{"compound": "ordered ZnS₀.₂₅Se₀.₇₅", "space_group": "Cm, No. 8", "system": "(010) face, 7.9 Å thick film", "method": "HSE06", "average distance from each atom to its closest neighbor [Å]": 2.358, "film thickness (nucleus to nucleus) [Å]": 6.418, "minimum interatomic distance [Å]": 2.275}
{"compound": "La₄GePTe₂", "space_group": "P2/m, No. 10", "system": "neutral Te_P center, simulation box of 32 atoms", "method": "HISS", "near-Fermi-level density of states (DOS, window half-width ≈ 0.4 eV) [states/eV per atom]": 0.282}